Compound  Symmetry  System  Functional  Calculated band gap [eV]  measured
beta-MnB  -  (100) in-plane biaxial strain of +2%  optB88-vdW  0.00  unstrained MnB (Pnma): band gap 0 eV (a metal, no gap)
Hf2ZnGa5  Cmmm  -  PBEsol  0.00  -
RbC2N2Br  C2/m  (001) in-plane biaxial strain of -0.75%  DSH  9.43  -
Mg2SnGeN4  Pmn21  -0.5% uniaxial deformation along [100]  r2SCAN  1.95  -
Ga5Al2P3Sb4  R3m  (0001) in-plane biaxial strain of +3%, no out-of-plane cell relaxation  MS0  0.00  -
half-Heusler ScAuSn  F-43m  at 8 GPa  r2SCAN  0.27  -
CrP  I41md  -  TASK  0.00  -
CaZrPd2  P4/mmm  -  MS0  0.00  -
Ca4MgS5  Immm  -  LDA  2.38  -
LiCuS  Cmcm  -  HSE06  2.04  LiCuS (phase not stated): optical gap 2.5 eV (forbidden direct transition assumed, sputtered film, optical transmission and reflection)
La2NiGaC  P4/mmm  -  r2SCAN  0.00  -
FeCu2Sn4  I4/mmm  -  optB86b-vdW  0.00  -